First-principles data

α-gallium nitride, phosphorus dopant on a nitrogen site paired with a native nitrogen interstitial, charge state +1, C1 symmetry | HSE06 at r2SCAN's lattice | mean P–N distance (defect P to 2 N neighbours) 1.758 Å | mean N–Ga distance (defect N to 3 Ga neighbours) 1.906 Å
hydroxyl-covered hexagonal La₂O₃(0001) bearing 10.0 OH groups per square nanometer, O atom (in C7H12HfNO; bonded to H and Hf, and to La of the surface; accepting an H bond from O) of the adsorbed product of the step O-Hf(C5H5)(NMe2)2* + H2O → O-Hf(C5H5)(NMe2)(OH)* + HNMe2 (earlier: HfCp(NMe2)3 binds at O-H and loses NMe2 as HNMe2), surface concentration Γ = 0.83 nm⁻² | HSE06 ΔSCF on r2SCAN+rVV10 geometries (remark: its lab check passed, but had no case like this; one of several forms of this termination; the surface is metastable, as it has a lower form; the substrate's O line converged slowly; the product may have lower forms; a little less sure, as it converged slowly) | O 1s core-level shift with respect to the substrate line 2.99 eV
amorphous mixed oxide of indium, gallium and zinc in the atomic proportions 1:1:4, O atom (bonded to 1 In, 1 Ga and 1 Zn at 1.85 to 2.11 Å), no defects, quench #5 | r2SCAN (remark: such values missed their lab check; a learned potential made the glass) | C_Q (e²qQ/h) of ¹⁷O 4.81 MHz | asymmetry parameter of the nuclear quadrupole interaction 0.61
N₂H₄ on hydroxylated β-Ga₂O₃(010) with 5.8 μ1-OH and 5.8 bridging OH per nm², molecularly adsorbed at 0.73 per nm² | rev-vdW-DF2//r2SCAN+rVV10 (remark: not checked against measurements) | ΔE_ads (negative means binding) -1.36 eV